Computed values

crystal; space group; system; theory; remark; result
HfTiRh6In4; Amm2; +2% biaxial strain in the (001) plane; PET-MAD-S 1.6 (machine-learned potential); doubtful: it relaxed to a cell whose proportions differ from the given one's by over 8%; "E_strain 8.500 meV atom⁻¹; direction-averaged in-plane stress σip (positive for tension) 4.037 GPa"
ordered Mg0.2Hg0.8S; P3m1; [1-100] axis strained uniaxially by -1%; GGA-PBEsol; -; "E_strain 0.329 meV atom⁻¹; uniaxial tensile stress (negative in compression) -0.418 GPa"
Ti5C4N; Immm; under biaxial strain of +2.25% in the (010) plane; GFN1-xTB (tight binding); -; "E_strain 14.09 meV atom⁻¹; direction-averaged in-plane stress σip (positive for tension) 9.568 GPa"
barium monoaluminate; P6_322; under biaxial strain of -2.4% in the (0001) plane; rigid-ion Morse (force field); -; "E_strain 9.563 meV atom⁻¹; direction-averaged in-plane stress σip (positive for tension) -4.511 GPa"
ordered InP0.25Sb0.75; R3m; [0001] axis strained uniaxially by -0.75%; PET-OMat-S (machine-learned potential); -; "E_strain 0.481 meV atom⁻¹; uniaxial tensile stress (negative in compression) -0.581 GPa"
rock-salt thallium(I) chloride; Fm-3m; under biaxial strain of -2% in the (110) plane; AM05; -; "E_strain 2.502 meV atom⁻¹; direction-averaged in-plane stress σip (positive for tension) -0.632 GPa"
CdGa4Sb4Se; R3m; +0.8% biaxial strain in the (0001) plane; PET-MAD-S 1.6 (machine-learned potential); -; "E_strain 1.177 meV atom⁻¹; direction-averaged in-plane stress σip (positive for tension) 0.800 GPa"
PdInF6; P-1; [100] axis strained uniaxially by +1.2%; SevenNet-0 (machine-learned potential); -; "E_strain 0.097 meV atom⁻¹; uniaxial tensile stress (negative in compression) 0.161 GPa"
NaCl-type gallium(III) nitride; -; under biaxial strain of +1.5% in the (110) plane; GGA-PBEsol; -; "E_strain 6.890 meV atom⁻¹; direction-averaged in-plane stress σip (positive for tension) 7.644 GPa"
In2PbFeCl6; R-3; [11-20] axis strained uniaxially by -0.8%; GGA-PBEsol; doubtful: the cell may not be fully relaxed; "E_strain 0.109 meV atom⁻¹; uniaxial tensile stress (negative in compression) -0.089 GPa"
lead metastannate; I4/mcm; under biaxial strain of +0.75% in the (001) plane; rMS-RPBEl; -; "E_strain 0.857 meV atom⁻¹; direction-averaged in-plane stress σip (positive for tension) 1.792 GPa"
ilmenite-type cadmium metastannate; -; [11-20] axis strained uniaxially by -1%; PET-OMAD-S+D3(BJ) (machine-learned potential); -; "E_strain 0.630 meV atom⁻¹; uniaxial tensile stress (negative in compression) -1.558 GPa"
C16H4Cl4N4; P-1; +1% biaxial strain in the (001) plane; r²SCAN+rVV10; -; "E_strain 0.101 meV atom⁻¹; direction-averaged in-plane stress σip (positive for tension) 0.151 GPa"
LaCuO3; R-3c; +1% (0001) biaxial strain, out-of-plane dimension fixed; SevenNet-0 (machine-learned potential); -; "E_strain 2.459 meV atom⁻¹; direction-averaged in-plane stress σip (positive for tension) 3.294 GPa"
Ba2InP2; Cmc2_1; +1.5% (001) biaxial strain, out-of-plane dimension fixed; r²SCAN; -; "E_strain 3.245 meV atom⁻¹; direction-averaged in-plane stress σip (positive for tension) 1.152 GPa"
ErP; Fm-3m; +3.6% biaxial strain in the (110) plane; PET-OMat-S (machine-learned potential); not the ground state; "E_strain 30.35 meV atom⁻¹; direction-averaged in-plane stress σip (positive for tension) 5.848 GPa"